First-principles data

formula & space group & method & remark & energy of mixing ΔE_mix (reference states: ZrC and NbC, both in space group Fm-3m) [meV atom⁻¹] \\
\hline
ZrNbC2 & P4/mmm & WC & doubtful: it includes the strain energy of another functional's geometry & 6.866 \\